Calculated properties

Compound, Symmetry, Case, Functional, Remark, Maximum zone-center phonon frequency (no LO-TO splitting) [cm-1]
La2Pd2SiAs, P-6m2, at 2 GPa, DFT-r2SCAN, without LO-TO splitting, 291
PbTe2, I4/mcm, +4.5% shear strain between [110] and [001], SevenNet-0 (machine-learned potential), without LO-TO splitting, 170
CaCu2Al, "P63/mmc, hexagonal", -, DFT-PBEsol, without LO-TO splitting, 342
Y2ZrP3, I4/mmm, -, rev-vdW-DF2, without LO-TO splitting, 333